Simulation summary

We ran B3PW91 on SnC₂N₄ [Pn-3m] and found that its computed band gap is 5.64 eV. We ran EAM (force field) on Co2CuAg4Al [P4mm] and found that its θ_D from elastic constants is 302.1 K. When a Liᵢ[0] center in ordered Cs₀.₅Na₀.₅PbBr₃ [R3] (supercell size: 30 atoms) is calculated with r2SCAN+D3(BJ), the total magnetic moment per cell is 1 μB and the largest local spin magnetic moment μ_spin is 0.520 μB. When a Seᵢ[0] center in Y₈As₃Te₄Se [R-3m] (32-site supercell, all Δμ = 0 relative to the elemental phases) is calculated with DFT (PBEsol), the formation energy E_f is 1.64 eV.